First-principles data

| compound | system | functional | remark | net Ir GPC at 200 °C [atoms/nm²] |
|---|---|---|---|---|
| Ir growth on Ir(111) by thermal ALD with (EtCp)Ir(cod)–O2–H2 cycles | doses: 10 Pa for 2 s then 100 Pa for 10 s then 100 Pa for 10 s, with 5 s purges, cod: 1,5-cyclooctadiene | a mean-field microkinetic model on r²SCAN+rVV10//rev-vdW-DF2 (worse than guessing on published processes) | this model missed its lab check; the model has no sink for the precursor's carbon, so any that stays limits growth; no growth of Ir, with solid C favoured; that may be false, as this functional puts deposition too far uphill | 0.00 |